Crystal; Case; Functional; Remark; Oxygen K-edge photoabsorption onset (defined by σ reaching 0.25 Mb) [eV]; E_centroid (O K-edge XAS, 528–548 eV) [eV]; Energy of the 1st of 3 peaks in the oxygen K-edge X-ray absorption spectrum [eV]; O K-edge XAS peak position (peak 2 of 3) [eV]; Position of the 3rd of 3 oxygen K-edge X-ray absorption peaks [eV]
amorphous InGaZnO4; O atom (neighbours Ga at 1.88 Å (which has 5 O), Zn at 2.00 Å (5 O), In at 2.10 Å (5 O), In at 2.17 Å (5 O)), defect-free, quenched sample 1, 1 eV broadening, energy scale calibrated to ZnO's measured peak; LAK with a full core hole on r2SCAN geometries; "such values missed their lab check; a learned potential made the glass"; 532.49; 538.91; 533.7; 537.5; 538.9